With LDA, we obtain for HfO2:Tm (Pca2₁, 12.5% cation-site substitution, 3.12% of O sites vacant for charge balance) (stress-free, one quasi-random Hf28Tm4O62 cell, uniform polarization reversal through the tetragonal structure) (remark: the same calculation in r2SCAN+rVV10 missed its lab check; real films switch at far lower fields) an intrinsic coercive field from the path's steepest slope (forward) of 7.9 MV/cm and an intrinsic coercive field from the path's steepest slope (backward) of 5.9 MV/cm.

Calculations on wurtzite AlN co-doped with Ca (8.33% of cation sites) and Ti (8.33% of cation sites) ((0001) film at -1% biaxial strain, one quasi-random Al40Ca4Ti4N48 cell, uniform polarization reversal through the layered hexagonal structure) with GGA-PBEsol (remark: the same calculation in r2SCAN+rVV10 missed its lab check; real films switch at far lower fields) yield an intrinsic coercive field from the path's steepest slope (forward) of 33.6 MV/cm and an intrinsic coercive field from the path's steepest slope (backward) of 32.8 MV/cm.

Calculations on wurtzite AlN co-doped with Ga (8.33% of cation sites) and La (8.33% of cation sites) (stress-free, one quasi-random Al40Ga4La4N48 cell, uniform polarization reversal through the layered hexagonal structure) with r2SCAN+rVV10 (remark: this method missed its lab check; real films switch at far lower fields) yield an intrinsic coercive field from the path's steepest slope (forward) of 34.3 MV/cm and an intrinsic coercive field from the path's steepest slope (backward) of 33.5 MV/cm.

Calculations on Pca2₁ Hf0.25Zr0.75O2 with 6.25% Ti on the cation sites (stress-free, one quasi-random Zr23Hf7Ti2O64 cell, uniform polarization reversal with oxygen crossing the cation planes, through Pbcm) with GGA-PBEsol (remark: the same calculation in r2SCAN+rVV10 missed its lab check; real films switch at far lower fields) yield an intrinsic coercive field from the path's steepest slope (forward) of 14.2 MV/cm and an intrinsic coercive field from the path's steepest slope (backward) of 14.2 MV/cm.

With GGA-PBEsol, we obtain for polar orthorhombic (Pca21) HfO2 with Mg on 6.25% of the cation sites and Mo on 6.25% of the cation sites (stress-free, one quasi-random Hf28Mg2Mo2O64 cell, uniform polarization reversal through the tetragonal structure) (remark: the same calculation in r2SCAN+rVV10 missed its lab check; the tetragonal structure is distorted; real films switch at far lower fields) an intrinsic coercive field from the path's steepest slope (forward) of 12.8 MV/cm and an intrinsic coercive field from the path's steepest slope (backward) of 13.7 MV/cm.

Calculations on HfO2 in the polar orthorhombic Pca2_1 structure with Al replacing 3.12% and Y replacing 3.12% of the cations, charge-balanced by vacancies on 1.56% of the O sites (stress-free, one quasi-random Hf30AlYO63 cell, uniform polarization reversal with oxygen crossing the cation planes, through Pbcm) with GGA-PBEsol (remark: the same calculation in r2SCAN+rVV10 missed its lab check; real films switch at far lower fields) yield an intrinsic coercive field from the path's steepest slope (forward) of 16.1 MV/cm and an intrinsic coercive field from the path's steepest slope (backward) of 15.8 MV/cm.

Calculations on polar orthorhombic (Pca21) Hf0.25Zr0.75O2 with Ba on 6.25% of the cation sites and compensating vacancies on 3.12% of the O sites (stress-free, one quasi-random Zr23Hf7Ba2O62 cell, uniform polarization reversal with oxygen crossing the cation planes, through Pbcm) with r²SCAN (remark: the same calculation in r2SCAN+rVV10 missed its lab check; real films switch at far lower fields) yield an intrinsic coercive field from the path's steepest slope (forward) of 16.0 MV/cm and an intrinsic coercive field from the path's steepest slope (backward) of 15.9 MV/cm.

With GGA-PBEsol, we obtain for Hf0.5Zr0.5O2:Ba (Pca2₁, 3.12% cation-site substitution, 1.56% of O sites vacant for charge balance) ((001) film at 0% biaxial strain, one quasi-random Zr16Hf15BaO63 cell, uniform polarization reversal through the tetragonal structure) (remark: the same calculation in r2SCAN+rVV10 missed its lab check; the tetragonal structure is no minimum here, so the path may pass by others; real films switch at far lower fields) an intrinsic coercive field from the path's steepest slope (forward) of 12.1 MV/cm and an intrinsic coercive field from the path's steepest slope (backward) of 5.9 MV/cm.